DFT results

- CuAlTeSe (I212121, no. 24), at a temperature of 300 K: r²SCAN lattice contribution to the thermal conductivity 4.9 W m⁻¹ K⁻¹, κ_L (isotopically pure) 4.9 W m⁻¹ K⁻¹, phonon thermal conductivity for a grain size of 100 nm 2.3 W m⁻¹ K⁻¹, lattice heat diffusivity 3.1 mm²/s, constant-volume heat capacity 1.58 MJ/(m³ K), heat-capacity-weighted anharmonic linewidth (% of frequency) 1.8